AuCr₂N in Pmmn by PET-OMat-S (machine-learned potential) (remark: not the ground state) → E_form -0.2 eV atom⁻¹